{"compound": "Ba2 Ca1 Pb1 S1 Se3", "space_group": "#1", "method": "MS1", "calculated E_gap [eV]": 2.4}
{"compound": "SnSi6C", "space_group": "P1", "system": "neutral Si-on-C antisite, 32-atom cell", "method": "r2SCAN", "mean outward relaxation of the nearest neighbours around the defect [Å]": 0.337, "maximum atomic displacement in the host lattice [Å]": 0.359}
{"compound": "Rb2TiBr4I2", "space_group": "C2/m", "system": "(001) surface, 12.4 Å film", "method": "r2SCAN", "surface formation energy [J/m²]": 0.1}
{"compound": "rhombohedral BiAlO3", "space_group": "R3c", "system": "Ta substituting for Al, 1 in 8", "method": "r2SCAN", "remark": "doubtful: the k-points may have missed a band edge, or a crossing of bands", "calculated occupied-unoccupied gap [eV]": 0.718}
{"compound": "Al1 In1 P1 Sb1", "space_group": "#8", "system": "neutral phosphorus vacancy (VP) (site 2 of 4), relative to the pure elements, supercell of 32 atoms", "method": "mBEEF", "remark": "doubtful: it includes the strain energy of another functional's geometry", "ΔEf [eV]": 3.6}
{"compound": "Ta3W2C5", "space_group": "Immm", "method": "PBEsol", "density of states within about 0.2 eV of the Fermi energy [states/eV per atom]": 0.365, "isotropic shear modulus μ (Hill approximation) [GPa]": 207.2, "Hill Young's modulus EH [GPa]": 522.2, "Hill-averaged Poisson ratio": 0.260, "vL (polycrystal) [km/s]": 6.498, "shear sound speed (polycrystalline) [km/s]": 3.700}
{"compound": "N1 Zn1 Zr2", "space_group": "#63", "method": "PBEsol", "volume per atom [Å3/atom]": 15}
{"compound": "Janus SnSSe", "method": "rev-vdW-DF2", "E_form [eV/atom]": -0.4}
{"compound": "Ge1 O8 Ti1 Zr2(100) surface", "space_group": "#65", "system": "9.9 Å thick", "method": "HSE06", "ionization potential (IP) [eV]": 8.6}
{"compound": "Cd2 S4 Se1 Zn3", "space_group": "#1", "method": "HSE06", "volume per atom [Å3/atom]": 23}
{"compound": "Hf4 Se1", "system": "slab model of the (100) surface, ≈8 Å thick, Hf → Ti substitution at the outermost Hf sites", "method": "HSE12s", "calculated E_gap [eV]": 0.0}
{"compound": "Zn2SiF8", "space_group": "C2/m", "system": "(100) surface, 8.7 Å film", "method": "HSE06", "calculated E_gap [eV]": 6.4}